Simulation summary

[HSE06] an O vacancy in amorphous In-Ga oxide (In:Ga = 1:1), 180-atom sample no. 8, Fermi level at the conduction band minimum, against ½O2 (remark: a learned potential made the glass; not checked against measurements): formation energy at the most stable site in charge state 0 = 2.53 eV
[r²SCAN-D4//ωB97X-D3(BJ)] the gas-phase protolysis MoCl5 + HN(CH3)2 → Mo(N(CH3)2)Cl4 + HCl (remark: the same calculation in ωB97M-V missed its lab check on transition metals' reaction enthalpies): enthalpy change of the reaction at 298 K = -37.5 kJ/mol